Calculated properties

Calculations on FeCaOSe (Cmc21, #36) (evaluated at temperature T = 300 K) with r2SCAN meta-GGA yield a median free path (heat carriers) of 30 nm, a median speed (heat carriers) of 2.3 km/s and a median lifetime (heat carriers) of 12 ps.

With r2SCAN+rVV10, we obtain for Cs3SbS3 (P213, #198) (evaluated at temperature T = 300 K) a median free path (heat carriers) of 9.2 nm, a median speed (heat carriers) of 1.2 km/s and a median lifetime (heat carriers) of 5.0 ps.

Calculations on PdGeSe3 (C2/m, #12) (evaluated at temperature T = 300 K) with r2SCAN+rVV10 yield a median free path (heat carriers) of 37 nm, a median speed (heat carriers) of 2.0 km/s and a median lifetime (heat carriers) of 16 ps.

Calculations on Ba2CoMoO6 (Fm-3m) (at 600 K) with r2SCAN+U yield a median free path (heat carriers) of 11 nm, a median speed (heat carriers) of 2.9 km/s and a median lifetime (heat carriers) of 3.8 ps.

With r2SCAN meta-GGA, we obtain for strontiofluorite (strontium fluoride) (evaluated at temperature T = 300 K) a median free path (heat carriers) of 21 nm, a median speed (heat carriers) of 2.8 km/s and a median lifetime (heat carriers) of 7.1 ps.

Calculations on Mg2TeS (I-42d, #122) (evaluated at temperature T = 300 K) with r2SCAN+rVV10 yield a median free path (heat carriers) of 140 nm, a median speed (heat carriers) of 2.3 km/s and a median lifetime (heat carriers) of 54 ps.

With r2SCAN+rVV10, we obtain for barium zinc bismuth oxide (Ba2Zn2Bi2O) (P63/mmc, #194) (evaluated at temperature T = 300 K) a median free path (heat carriers) of 21 nm, a median speed (heat carriers) of 1.6 km/s and a median lifetime (heat carriers) of 13 ps.

Calculations on zinc beryllium oxide (ZnBeO2) (I-42d, #122) (evaluated at temperature T = 600 K) with r2SCAN meta-GGA yield a median free path (heat carriers) of 51 nm, a median speed (heat carriers) of 4.0 km/s and a median lifetime (heat carriers) of 12 ps.

Calculations on barium manganese hafnium oxide (Ba3Mn2HfO9) (P63/mmc, #194) (evaluated at temperature T = 600 K) with r2SCAN+U yield a median free path (heat carriers) of 32 nm, a median speed (heat carriers) of 3.1 km/s and a median lifetime (heat carriers) of 7.3 ps.

Calculations on barium bismuth iron oxide (Ba2BiFeO6) (Fm-3m, #225) (evaluated at temperature T = 600 K) with r2SCAN+U yield a median free path (heat carriers) of 6.6 nm, a median speed (heat carriers) of 3.0 km/s and a median lifetime (heat carriers) of 2.8 ps.

Calculations on Fe3OF5 (C2/m, #12) (evaluated at temperature T = 600 K) with r2SCAN+U yield a median free path (heat carriers) of 8.2 nm, a median speed (heat carriers) of 2.9 km/s and a median lifetime (heat carriers) of 2.5 ps.

With r2SCAN meta-GGA, we obtain for Al2TeO6 (P42/mnm) (at 600 K) a median free path (heat carriers) of 29 nm, a median speed (heat carriers) of 4.4 km/s and a median lifetime (heat carriers) of 5.3 ps.

With r2SCAN meta-GGA, we obtain for barium tin niobium oxide (Ba6SnNb4O18) (R-3m, #166) (evaluated at temperature T = 600 K) a median free path (heat carriers) of 14 nm, a median speed (heat carriers) of 2.7 km/s and a median lifetime (heat carriers) of 4.3 ps.

Calculations on BeO (beryllia) (P63/m, #176) (evaluated at temperature T = 600 K) with r2SCAN meta-GGA yield a median free path (heat carriers) of 42 nm, a median speed (heat carriers) of 6.1 km/s and a median lifetime (heat carriers) of 5.6 ps.

Calculations on monoclinic nickel diphosphide (C2/c, #15) (evaluated at temperature T = 300 K) with r2SCAN meta-GGA yield a median free path (heat carriers) of 120 nm, a median speed (heat carriers) of 4.0 km/s and a median lifetime (heat carriers) of 26 ps.

Calculations on lead magnesium oxide (PbMgO3) (R3c, #161) (evaluated at temperature T = 600 K) with r2SCAN meta-GGA yield a median free path (heat carriers) of 33 nm, a median speed (heat carriers) of 2.8 km/s and a median lifetime (heat carriers) of 10 ps.